crystal & system & method & remark & W 4f7/2 core-electron binding energy (CEBE) from E$_F$ on a scale anchored to one measured line [eV] & ΔE$_B$(W 4f7/2) relative to the substrate line [eV] \\
\hline
bare W(110) slab & surface W atom (bonded to 10 W, and to Br of the adsorbate; level with the adsorbate-free surface's top heavy atom; one of 2 alike) beside reacted HBr (split into Br (on W) and H (on W)), coverage 0.88 per nm² & RPBE ΔSCF on r²SCAN+rVV10 geometries & its lab check passed, but had no case like this; other products may be lower & 31.21 & -0.18 \\